Simulation summary

We ran WC on the (001) surface of Ba2SnO4 (I4/mmm) (13.4 Å film) and found that its EA is 0.9 eV.
We ran PBE+D3(BJ) on the P_Te defect in ZrSiTe (P4/nmm, tetragonal) (1 in 16) and found that its calculated energy gap between occupied and unoccupied states is 0.000 eV.
When a 2D sheet of WSSe (R3m, rhombohedral) (1 layer) is calculated with LDA (remark: doubtful), the EA is 3.6 eV.
When a sheet of BaSnF4 (P4/nmm) (1 layer) is calculated with PBEsol+D3, the ionization energy is 5.6 eV.
When InGa2Al4PAs6 (Cm) is calculated with r2SCAN (remark: doubtful: it includes the strain energy of another functional's geometry), the formation energy is -0.5 eV per atom.
When CsRb2Sn3I9 (P-3m1) is calculated with PBE, the conduction-band effective mass is 0.09 m₀.
When Zr5GaSn3 (P6_3/mcm, hexagonal) is calculated with PBEsol, the electronic density of states near the Fermi level (within about 0.4 eV) is 0.588 states/eV per atom.
We ran PET-OMAD-S (machine-learned potential) on TaNb2HfC3(11-20) (R3m, rhombohedral) (6.3 Å film) and found that its surface energy per unit area is 3.1 J/m2.
We ran PBE on the In_Sn defect (site 1 of 2) in Sn2Si4CGe5 (P1, triclinic) (1 in 4) and found that its substitution energy is 0.1 eV.
We ran PBEsol on a neutral Bi interstitial in NiAs-type PtBi (P63/mmc) (32-atom cell, Pt-rich) (remark: doubtful: it includes the strain energy of another functional's geometry) and found that its formation enthalpy is 4.1 eV.
We ran r2SCAN+rVV10 on In3Ga2P5 (I-4m2, tetragonal) and found that its bulk modulus B0 is 77 GPa.
We ran PBEsol on In3Ga2AlP6(100) (C2, monoclinic) (12.0 Å film) and found that its ⟨dNN⟩ is 2.395 Å, its z_max − z_min of the slab's atomic positions is 10.62 Å and its shortest nearest-neighbor distance is 2.325 Å.